Calculated properties

We ran LAK on r2SCAN geometries on an O atom (bonded to 1 In and 2 Ga; 3.74 Å from the defect) at an O vacancy holding one H (charge +1; as H on metal; the missing O was bonded to 1 In and 2 Ga; nearest metals Ga at 2.1 Å, In at 2.5 Å, Ga at 2.6 Å, Ga at 3.2 Å and Ga at 3.4 Å) in a-In–Ga–Zn–O with cation ratio In:Ga:Zn = 1:4:1 (remark: such values missed their lab check; a learned potential made the glass) and found that its quadrupole coupling C_Q of ¹⁷O is 5.24 MHz.

We ran r2SCAN + harmonic transition-state theory on an O vacancy near the interface of amorphous HfO2 on amorphous SiO2 (model 2) (2.6 Å into the amorphous HfO2 from interface 1, total charge 0, reaction: the O vacancy + H2 → 2 H on its cations) (remark: one path at one site in one model; only H's modes are counted; no tunnelling; not checked against measurements) and found that its kinetic isotope effect on the forward rate, hydrogen over deuterium (at 125 °C) is 2.0 and its kinetic isotope effect on the forward rate, hydrogen over deuterium (at 400 °C) is 1.7.

When the etch step (*O)SiF3 + *Si-F → *O-*Si + SiF4(g) (SiF4 leaving, with a neighbour's F; once the site has reacted with 2 HF) on amorphous SiO₂ with a surface F coverage of 4.1 nm⁻² (Si center with bond distances of 1.56, 1.57 and 1.57 Å to F and 1.60 Å to O before reaction, 1.60 Å bond cleaved, 1.45 nm² simulation cell) is calculated with r2SCAN+rVV10 (remark: one patch of a glass that a learned potential made; one site of one small amorphous model; the surface is metastable, as it has a lower form; so low a frequency is only rough), the lower bound on the transition state's imaginary frequency is 115 cm-1.

We ran HSE06 on r2SCAN geometries on MgZnO₂ (Pmc21) with 6.25% of the Mg sites occupied by Zr (1.3×10²¹ cm⁻³) (chemically ordered alloy, periodic neutral impurities, r2SCAN lattice of the undoped host, spin-orbit coupling neglected) (remark: not checked against measurements) and found that its dopant scattering potential for electrons (rms matrix element times cell volume, between states 0.74 Å⁻¹ apart and 1.26 eV from the band edge) is 70 eV Å³.

When the complex formed by aluminum incorporated on the silicon sublattice and aluminum incorporated on the silicon sublattice in 4H-carborundum (both defect sites at hexagonal (h) Si positions, net magnetization 1 μB in charge state -1 and 0 μB in charge state -2) is calculated with r2SCAN (remark: the pair isn't bound at some charges; from an extrapolated curve; such barriers missed their lab check, and real ones can be far lower), the classical capture barrier from the configuration-coordinate curves (hole capture at charge -2) is 0.35 eV.

When gaseous InCl2(OMe) (name: dichloro(methoxo)indium) is calculated with G0W0@ωB97X-D3(BJ)//ωB97X-D3(BJ) (remark: not checked against measurements), the binding energy of occupied level 2 (counted from the highest, with levels of like energy grouped) is 11.1 eV, the binding energy of occupied level 3 (counted from the highest, with levels of like energy grouped) is 11.9 eV, the binding energy of occupied level 4 (counted from the highest, with levels of like energy grouped) is 12.2 eV, the binding energy of occupied level 5 (counted from the highest, with levels of like energy grouped) is 12.4 eV, the binding energy of occupied level 6 (counted from the highest, with levels of like energy grouped) is 12.9 eV and the binding energy of occupied level 7 (counted from the highest, with levels of like energy grouped) is 14.2 eV.

We ran r2SCAN on HSE06 geometries on a substitutional technetium impurity in diamond (carbon) (spin-1/2 center with net charge 0 and nearly D_2d geometry) and found that its net spin on all the C atoms is 0.24 electrons and its net spin on all the Tc atoms is 0.76 electrons.

When interstitial Na in ZrC in Fm-3m is calculated with r2SCAN (remark: not checked against measurements), the solution energy (against bulk Na) is 7.63 eV.

When a Ga atom (with a share of the trapped electrons; neighbours O at 1.87, 1.89 and 1.93 Å; nearest metal Zn at 2.43 Å; 4.1 Å from the defect) at interstitial H (charge -1; as a hydroxyl; nearest metals Ga at 2.3 Å, Zn at 2.4 Å, Zn at 2.6 Å, Zn at 2.7 Å and Zn at 3.0 Å) in amorphous Ga-Zn oxide (Ga:Zn = 1:2) is calculated with r2SCAN (remark: a learned potential made the glass; metals trap two of the electrons, and in HSE06 such forms are almost never as stable as charge +1; includes a lasting rearrangement of the glass), the gain of s electrons in the atom's sphere (relative to the same atom without the defect) is 0.10.

We ran optB88-vdW//rev-vdW-DF2 on Al(N(CH3)2)3 adsorbed on Al-terminated RuAl(100) precovered with 1.9 (EtCp) per nm² (1.61 nm² cell) (remark: the same calculation in rev-vdW-DF2 missed its lab check on clean surfaces; the layer rearranges into a higher form than its reference, and a lower one may exist; the layer has a lower arrangement that the search missed; the search may have missed a lower arrangement of the layer) and found that its adsorption energy (negative if bound) is -2.45 eV and its change in adsorption energy from the clean surface (positive if weaker) is 0.60 eV.

When the band of the antisymmetric C-H stretch of CH3 bonded to S (2 modes per cell) at the reacting site after the step OH* + MeSO3H → O3SMe* + H2O on hydroxylated monoclinic HfO₂(1̄11) with terminal and bridging OH densities of 2.3 and 2.3 nm⁻² respectively (cell covering 1.3 square nanometres) is calculated with PBEsol (remark: such values missed their lab check in r2SCAN+rVV10; the product may have lower forms), the harmonic wavenumber (intensity-weighted mean) is 3092 cm-1.

When a surface Ga atom (bonded to 3 O, and to O of the adsorbate; level with the adsorbate-free surface's top heavy atom) beside the adsorbed product of the step H2O → OH* + H* (H2O dissociates at a bond to H) on bare (010) face of beta-Ga₂O₃ (surface coverage 0.73 nm⁻²) is calculated with PBEsol ΔSCF on r2SCAN+rVV10 geometries (remark: its lab check passed, but had no case like this; the surface is metastable, as it has a lower form; the product may have lower forms), the core-level Ga 2p3/2 binding-energy shift (relative to the substrate's own line) is 0.23 eV.

When Ti at the Σ9 (221)[1-10] symmetric tilt grain boundary in fcc Ir (1.13 solute atoms per nm²) is calculated with RPBE (remark: the same calculation in r2SCAN missed its lab check), the segregation energy from its most stable site in bulk Ir (negative if bound) (most stable site) is -0.21 eV.

When the reaction Sc(Me-amd)3(g) + 3 Al(C2H5)3(g) → Al3Sc(s) + 3 CH3CHNCH3(g) + 9 C2H4(g) + 3 HCN(g) + 6 H2(g) (Me-amd: N,N'-dimethylacetamidinate) is calculated with r2SCAN+rVV10//rev-vdW-DF2 (remark: this method missed its lab check, putting depositions too far uphill), the reaction free energy with each gas at 1 bar (400 °C) is 0.30 eV.

When the asymmetric 37° grain boundary (-3 1 5)/(7 -3 -8) in L10 TiAl is calculated with RPBE (remark: not checked against measurements; sensitive to the k-points), the grain boundary energy is 1.18 J/m².

We ran RPBE//rev-vdW-DF2 on COOH adsorbed on CO-precovered Ru(0001) with 5.9 CO per nm² (1.02 nm² of surface per periodic cell) (remark: the same calculation in rev-vdW-DF2 missed its lab check on clean surfaces) and found that its formation energy (against H2O(g), CH4(g) and H2(g)) is 2.23 eV and its change in adsorption energy from the clean surface (positive if weaker) is 0.36 eV.

We ran ωB97M-V/SMD//B3LYP-D4 on the InN model cluster In(OH)₂(H₂O)-NHIn(OH)₂(H₂O) at the first transition state of its indium–nitrogen bond cleavage by HCl in aqueous medium (3 further explicit waters, etchant at 1 mol/L, its parts already together, a path on which the metal first binds the new group; at this point: In-Cl forms) and found that its In-N Wiberg bond order (bond to the leaving group) is 0.48, its intrinsic atomic orbital charge on the central In is 1.50 e, its intrinsic atomic orbital charge on the leaving N is -1.00 e and its In-Cl Wiberg bond order (forming bond) is 0.21.

We ran r2SCAN ΔSCF on r2SCAN+rVV10 geometries on a Hf atom (in Cl3Hf; bonded to 3 Cl, and to 2 S of the surface) of the adsorbed product of the step S-H* + HfCl4 → S-HfCl3* + HCl on SH- and H-passivated Ge(100)-2×1 (one of each per dimer, SH lining one side of the row and H the other) (surface coverage 0.78 nm⁻²) (remark: not checked against measurements; the product may have lower forms; less sure for a transition metal in a compound) and found that its initial-state part of the Hf 4f7/2 shift (relative to Hf bonded to 4 Cl in gaseous HfCl4) is -0.52 eV.

When the band of the antisymmetric Al-O stretch of O bonded to three Al (one mode per cell) at the reacting site after the step O-SiMe3* + Al2Me6 → O-Al2Me5* + SiMe4 (earlier: SiMe3(NMe2) binds at O-H and loses NMe2 as HNMe2) on hydroxylated α-Al₂O₃(0001) with a bridging OH density of 15.3 nm⁻² (cell covering 1.4 square nanometres) is calculated with rev-vdW-DF2 (remark: the product may have lower forms), the mean length of the stretching bonds is 1.795 Å.

When the etch step (*N)2(*NH)SiF + HF(g) + H2O(g) → (*N)2SiF2···*NH2 + H2O(g) (HF adding across the Si-N back bond (to *NH), with H2O as the proton's relay) on amorphous Si₃N₄ terminated with 4.3 F atoms and 4.3 NH groups per nm² (reactive Si (initial bond lengths to F, N, N, N of 1.59, 1.69, 1.80, 1.84 Å), 1.16 nm² supercell) is calculated with rev-vdW-DF2//r2SCAN+rVV10 (remark: not checked against measurements; one patch of a glass that a learned potential made; one site of one small amorphous model; the surface is metastable, as it has a lower form), the co-adsorption energy of both molecules before reaction (negative if bound) is -1.26 eV.

When an O atom (bonded to 1 In and 2 Ga; 3.92 Å from the defect) at an O vacancy holding two H (charge 0; as two H on metals; the missing O was bonded to 2 In and 1 Ga; nearest metals Ga at 1.9 Å, Ga at 2.7 Å, In at 2.9 Å, Ga at 3.2 Å and In at 3.3 Å) in amorphous In-Ga oxide (In:Ga = 1:2) is calculated with LAK on r2SCAN geometries (remark: such values missed their lab check; a learned potential made the glass; the sign means little, as η is near 1), the quadrupole coupling C_Q of ¹⁷O is 2.43 MHz.

When gaseous SiH(OMe)2 (name: hydridodimethoxosilicon) is calculated with binary-encounter-Bethe (BEB) theory on G0W0 levels//ωB97X-D3(BJ) (remark: not checked against measurements), the electron-impact ionization rate coefficient (Maxwellian electrons, kT = 2 eV) is 3.8e-16 m³/s, the electron-impact ionization rate coefficient (Maxwellian electrons, kT = 3 eV) is 2.7e-15 m³/s, the electron-impact ionization rate coefficient (Maxwellian electrons, kT = 5 eV) is 1.6e-14 m³/s and the electron-impact ionization rate coefficient (Maxwellian electrons, kT = 10 eV) is 8.6e-14 m³/s.

When the reaction MoH2(EtCp)2* → MoH(EtCp)2* + H* on Mo(110) precovered with 9.1 CO per nm² (1.75 nm² of surface per periodic cell) is calculated with harmonic transition-state theory on RPBE//rev-vdW-DF2 (remark: may be too fast, as any rise to the separated fragments isn't counted), the log10 of the reaction probability per collision from the gas (300 °C, if the layer doesn't block it) is -21.5.

When the complex formed by antisite phosphorus on the indium sublattice and antisite phosphorus on the indium sublattice in indium(III) phosphide (charge -2, C1 symmetry, local vibrational mode: the 8th highest of 10 found about its light atoms, mostly of atoms other than the defect's P and P, in a phonon gap) is calculated with r2SCAN (remark: further local modes may be missing), the share of the mode's kinetic energy (on a P 2.17 Å from the defect's P) is 0.35, the share of the mode's kinetic energy (on a nearby P) is 0.11, the share of the mode's kinetic energy (on a P 2.25 Å from the defect's P) is 0.10, the share of the mode's kinetic energy (on a P 2.22 Å from the defect's P) is 0.07, the share of the mode's kinetic energy (on the other of the defect's two P) is 0.06 and the share of the mode's kinetic energy (on one of the defect's two P) is 0.04.

When the reaction SiH2I2* → SiHI2* + H* on Si-terminated PtSi(011) (axes b < a < c) precovered with 3.8 CH3 per nm² (1.58 nm² cell) is calculated with RPBE//rev-vdW-DF2, the reverse activation barrier from the separately adsorbed products is 1.34 eV.

We ran PBEsol on phosphorus replacing niobium at the pure screw (1/2)⟨111⟩ dislocation in niobium metal in Im3̄m (dislocation with b = 1/2⟨111⟩ lying along ⟨111⟩, defect–image distance 8.5 Å along the line) (remark: the same calculation in r2SCAN missed its lab check in other metals) and found that its binding energy to the dislocation (positive if they attract) is 0.51 eV.

We ran CCSD(T)//ωB97X-D3(BJ) on gaseous AlH2(NiPr2) (name: (diisopropylamido)dihydridoaluminium) and found that its vertical ionization energy is 8.23 eV.

We ran r2SCAN on an O atom (bonded to 3 Ga; 3.83 Å from the defect) at an O vacancy holding one H (charge -1; as H on metal; the missing O was bonded to 1 In and 2 Ga; nearest metals Ga at 2.0 Å, Ga at 2.2 Å, In at 2.3 Å, In at 2.8 Å and In at 3.5 Å) in In-Ga-O in the amorphous phase (In:Ga at. ratio 1:1) (remark: not checked against measurements; a learned potential made the glass; metals trap two of the electrons, and in HSE06 such forms are almost never as stable as charge +1; includes a lasting rearrangement of the glass; without the cell's charged background, about 0.2 eV higher per unit of positive charge; with the core hole its sign may differ) and found that its initial-state O 1s binding-energy shift (relative to its element's mean in the defect-free film) is -0.23 eV and its initial-state O 1s binding-energy shift (relative to the same atom without the defect) is -0.04 eV.

We ran r2SCAN+rVV10 on rs-GaN with 8.33 cation% Mg and 8.33 cation% Sn (relaxed lattice parameters and positions (zero stress), one Ga₄₀Mg₄Sn₄N₄₈ SQS, no configurational averaging) and found that its effective coordination number of Ga is 5.9, its mean bond length of Ga is 2.113 Å, its effective coordination number of Sn is 6.0, its mean bond length of Sn is 2.153 Å, its effective coordination number of Mg is 5.9 and its mean bond length of Mg is 2.195 Å.

We ran rev-vdW-DF2 on a parallel bilayer of CdI2-type ZnBr2 on HfSe2 in AbC AbC stacking (sites lettered from the bottom, anions in capitals, strained to a common lattice) (remark: not checked against measurements) and found that its electrostatic potential step (vacuum above minus below) is 96.7 mV, its interlayer shear mode of rigid layers is 14.5 cm-1 and its interlayer breathing mode of rigid layers is 28.3 cm-1.

When an individual Cr atom on an uncovered InAs(110) substrate is calculated with r2SCAN+rVV10, the distance to the nearest As atom (at the easiest hop's saddle) is 2.57 Å, the height above the clean surface's outermost atom (at the easiest hop's saddle) is -0.15 Å, the Bader charge (at the easiest hop's saddle) is 0.70 e and the magnitude of its Hirshfeld spin moment (at the easiest hop's saddle) is 4.16 μB.

We ran r2SCAN on hafnium diffusion via vacancies in nickel monoaluminide in Pm3̄m (initial configuration Hf on Ni site plus V(Ni), ground-state pair has Hf shifted to the Al site) (remark: this method missed its lab check; an upper bound) and found that its activation energy of diffusion at a fixed vacancy concentration is 2.34 eV.